Simulation summary

## CsRbSnBr6 (cesium rubidium tin bromide) (F-43m, no. 216)
PBEsol results
remark: doubtful
hole mass (harmonic mean over directions): 1.096 m_e